Al2O3/Al0.25Ga0.75N(0001) interface, N dangling bond (backed by three Ga) (charge -1; 1.0 Å into the Al0.25Ga0.75N from the interface at the N face (000-1) of Al0.25Ga0.75N; nearest its centre are N at 0.0 Å, Ga at 1.9 Å and Ga at 1.9 Å) in a stack | PBEsol on HSE06 geometries (remark: atoms' shifts narrowly missed their lab check; one small model of the interface; the glass has partly ordered) | initial-state N 1s binding energy shift due to the defect, for a single atom 0.0 Å from the defect centre -1.91 eV | initial-state contribution to the defect-induced Ga 2p binding-energy shift ΔEB, averaged over 3 atoms at a distance of 1.9 Å from the defect center -0.81 eV | initial-state Ga 2p binding energy shift due to the defect, for a single atom 3.1 Å from the defect centre -0.46 eV | initial-state contribution to the defect-induced N 1s binding-energy shift ΔEB, averaged over 3 atoms at a distance of 3.1 Å from the defect center -0.54 eV | initial-state contribution to the defect-induced N 1s binding-energy shift ΔEB, averaged over 6 atoms at a distance of 3.2 Å from the defect center -0.41 eV | initial-state O 1s binding energy shift due to the defect, for a single atom 3.4 Å from the defect centre -0.44 eV
Al2O3/GaN(0001) interface, Ga vacancy (charge 0; spin moment 3 μB; 6.1 Å into the GaN from the interface at the Ga face (0001) of GaN; nearest its centre are N at 2.0 Å, N at 2.2 Å and N at 2.2 Å) in a stack | PBEsol on HSE06 geometries (remark: atoms' shifts narrowly missed their lab check; one small model of the interface; the glass has partly ordered) | initial-state N 1s binding energy shift due to the defect, for a single atom 2.0 Å from the defect centre -0.11 eV | initial-state contribution to the defect-induced N 1s binding-energy shift ΔEB, averaged over 2 atoms 2.2 Å from the defect center (algebraically lower of 2 distinct shifts at that distance) 0.23 eV | change in N 1s binding energy on introducing the defect (initial-state model, single atom, higher in value of 2 kinds of site 2.2 Å from the defect centre) 0.29 eV | initial-state Ga 2p binding energy shift due to the defect, for a single atom 3.1 Å from the defect centre -0.10 eV | initial-state contribution to the defect-induced Ga 2p binding-energy shift ΔEB, averaged over 9 atoms 3.2 Å from the defect center (algebraically lower of 2 distinct shifts at that distance) -0.08 eV | change in Ga 2p binding energy on introducing the defect (initial-state model, 2-atom average for the higher-valued of 2 kinds of site 3.2 Å from the defect centre) -0.04 eV
orthorhombic Hf0.5Zr0.5O2 capacitor with TiN(111) electrodes and an excess of 5.6 oxygen atoms per nm², La on Ti's site (0.3 Å outside the electrode's outer plane that the polarization points towards; nearest its centre are La at 0.0 Å, N at 2.4 Å and O at 2.4 Å) in a stack | PBEsol on r2SCAN geometries (remark: atoms' shifts narrowly missed their lab check; one small model of the interface; the oxide has a head-to-head domain wall) | defect-induced initial-state N 1s binding-energy shift for one atom 2.4 Å from the defect center (3rd highest value among 3 site types at that distance) -0.51 eV | change in N 1s binding energy on introducing the defect (initial-state model, single-atom value, 2nd highest among 3 kinds of site 2.4 Å from the defect centre) -0.42 eV | defect-induced chemical shift of the nitrogen 1s binding energy (initial state, one atom, highest value among 3 environments at 2.4 Å from the defect centre) -0.34 eV | defect-induced initial-state O 1s binding-energy shift for one atom 2.4 Å from the defect center (lower-valued of 2 site types at that distance) -0.46 eV | change in O 1s binding energy on introducing the defect (initial-state model, 2-atom average for the higher-valued of 2 kinds of site 2.4 Å from the defect centre) -0.31 eV | defect-induced initial-state Ti 2p binding-energy shift for one atom 3.1 Å from the defect center (3rd highest value among 3 site types at that distance) -0.20 eV
SiO2/Al0.25Ga0.75N structure with polar interfaces, N dangling bond (backed by three Ga) with added H (charge +1; spin moment 1 μB; 0.4 Å into the Al0.25Ga0.75N from the interface at the N face (000-1) of Al0.25Ga0.75N; nearest its centre are H at 0.5 Å, N at 0.5 Å and Ga at 2.1 Å) in a stack | PBEsol on HSE06 geometries (remark: atoms' shifts narrowly missed their lab check; one small model of the interface; its carriers may lie in a trap of the stack's own) | initial-state contribution to the defect-induced N 1s binding-energy shift ΔEB, averaged over 3 atoms at a distance of 3.5 Å from the defect center 0.38 eV | initial-state Ga 2p binding energy shift due to the defect, for a single atom 3.6 Å from the defect centre 0.33 eV
SiO2/GaN structure with polar interfaces, Ga dangling bond (backed by three N) with Si in place of the Ga (charge +1; spin moment 1 μB; 0.8 Å into the GaN from the interface at the Ga face (0001) of GaN; nearest its centre are Si at 0.0 Å, N at 1.8 Å and N at 1.8 Å) in a stack | PBEsol on HSE06 geometries (remark: atoms' shifts narrowly missed their lab check; one small model of the interface) | initial-state contribution to the defect-induced N 1s binding-energy shift ΔEB, averaged over 3 atoms at a distance of 1.8 Å from the defect center 0.98 eV | initial-state contribution to the defect-induced Ga 2p binding-energy shift ΔEB, averaged over 4 atoms 3.1 Å from the defect center (algebraically lower of 2 distinct shifts at that distance) 0.62 eV | change in Ga 2p binding energy on introducing the defect (initial-state model, single atom, higher in value of 2 kinds of site 3.1 Å from the defect centre) 0.70 eV | initial-state contribution to the defect-induced Ga 2p binding-energy shift ΔEB, averaged over 2 atoms 3.2 Å from the defect center (algebraically lower of 2 distinct shifts at that distance) 0.61 eV | change in Ga 2p binding energy on introducing the defect (initial-state model, single atom, higher in value of 2 kinds of site 3.2 Å from the defect centre) 0.66 eV | initial-state N 1s binding energy shift due to the defect, for a single atom 3.2 Å from the defect centre 0.45 eV
coherently strained Al0.25Ga0.75N on GaN(0001), interstitial H (charge +1; 2.8 Å into the GaN from the interface at the N face (000-1) of GaN; nearest its centre are H at 0.0 Å, N at 1.0 Å and Ga at 2.0 Å) in a stack | PBEsol on HSE06 geometries (remark: atoms' shifts narrowly missed their lab check; one small model of the interface; the alloy is an ordered stand-in) | initial-state N 1s binding energy shift due to the defect, for a single atom 1.0 Å from the defect centre 0.70 eV | initial-state Ga 2p binding energy shift due to the defect, for a single atom 2.0 Å from the defect centre 1.17 eV | initial-state contribution to the defect-induced Ga 2p binding-energy shift ΔEB, averaged over 3 atoms at a distance of 2.4 Å from the defect center 0.34 eV | initial-state contribution to the defect-induced N 1s binding-energy shift ΔEB, averaged over 2 atoms at a distance of 2.6 Å from the defect center 0.58 eV | initial-state N 1s binding energy shift due to the defect, for a single atom 2.7 Å from the defect centre 0.59 eV | initial-state contribution to the defect-induced N 1s binding-energy shift ΔEB, averaged over 2 atoms at a distance of 3.2 Å from the defect center 0.32 eV
monoclinic ZrO2(010) between TiN(001) electrodes with 5.5 more O per nm², N vacancy (4.3 Å into the electrode from the electrode's outer plane; nearest its centre are Ti at 2.1 Å, Ti at 2.2 Å and Ti at 2.2 Å) in a stack | PBEsol on r2SCAN geometries (remark: atoms' shifts narrowly missed their lab check; one small model of the interface) | initial-state contribution to the defect-induced N 1s binding-energy shift ΔEB, averaged over 3 atoms at a distance of 3.1 Å from the defect center 0.07 eV
Si3N4/GaN structure with polar interfaces, N dangling bond (backed by three Ga) (charge -1; 0.9 Å into the GaN from the interface at the N face (000-1) of GaN; nearest its centre are N at 0.0 Å, Ga at 1.8 Å and Ga at 1.8 Å) in a stack | PBEsol on HSE06 geometries (remark: atoms' shifts narrowly missed their lab check; one small model of the interface) | change in N 1s binding energy on introducing the defect (initial-state model, 3-atom average for the higher-valued of 2 kinds of site 3.1 Å from the defect centre) -0.43 eV | defect-induced initial-state N 1s binding-energy shift for one atom 3.2 Å from the defect center (lower-valued of 2 site types at that distance) -0.53 eV | change in N 1s binding energy on introducing the defect (initial-state model, 3-atom average for the higher-valued of 2 kinds of site 3.2 Å from the defect centre) -0.43 eV
Si3N4/Al0.25Ga0.75N structure with polar interfaces, N vacancy (charge +3; 1.2 Å into the amorphous Si3N4 from the interface at the metal face (0001) of Al0.25Ga0.75N; nearest its centre are Si at 2.1 Å, Ga at 2.3 Å and N at 2.5 Å) in a stack | PBEsol on HSE06 geometries (remark: atoms' shifts narrowly missed their lab check; one small model of the interface) | change in N 1s binding energy on introducing the defect (initial-state model, single atom, higher in value of 2 kinds of site 2.9 Å from the defect centre) 1.46 eV | initial-state N 1s binding energy shift due to the defect, for a single atom 3.0 Å from the defect centre 1.22 eV | initial-state contribution to the defect-induced N 1s binding-energy shift ΔEB, averaged over 2 atoms at a distance of 3.1 Å from the defect center 1.28 eV | defect-induced initial-state N 1s binding-energy shift for one atom 3.2 Å from the defect center (lower-valued of 2 site types at that distance) 1.14 eV | change in N 1s binding energy on introducing the defect (initial-state model, single atom, higher in value of 2 kinds of site 3.2 Å from the defect centre) 1.28 eV | defect-induced initial-state Si 2p binding-energy shift for one atom 3.3 Å from the defect center (lower-valued of 2 site types at that distance) 1.34 eV